DFT results

r2SCAN+D3(BJ)-ATM predicts that monoclinic CuGe2P3(010) surface (Cc, monoclinic) (11.3 Å film) has a work function Φ of 4.8 eV.
optB86b-vdW gives a (100)-oriented film of SrPd4Si4 (about 8 Å thick (on the ordered crystal's own axes), with Pt for the outermost Pd) a density of states within about 0.2 eV of the Fermi energy of 0.354 states/eV per atom.
WC predicts that rhombohedral Cs3Rb2CuSb2 (R-3m, rhombohedral) (remark: doubtful: it includes the strain energy of another functional's geometry) has a formation energy from the elements of -0.4 eV atom⁻¹.
r2SCAN+D3(BJ)-ATM predicts that trigonal KNaPH(11-20) surface (P3m1, trigonal) (14.9 Å film) has an E_vac − E_VBM of 2.9 eV.
DFT (r2SCAN) predicts that orthorhombic BaSr2Zn4 (Immm, orthorhombic) has a volume of 30 Å³ per atom.
DFT (r2SCAN) gives orthorhombic MoBiO4(010) surface (Pnc2, orthorhombic) (8.1 Å film) an average nearest-neighbor distance of 1.920 angstrom, a distance between the top and bottom atomic planes of the slab of 7.510 angstrom and a smallest interatomic separation of 1.712 angstrom.
DFT (r2SCAN) predicts that a neutral Zn vacancy in CaZn (Cmcm) (24-atom cell) has a density of states within about 0.4 eV of the Fermi energy of 0.734 states/eV per atom.
hybrid DFT (HSE06) gives S at the I position (next to 4 K and 2 Na) in orthorhombic ordered K0.6Na0.4I (Immm, orthorhombic) (1 in 15) an energy of substitution of 2.6 eV.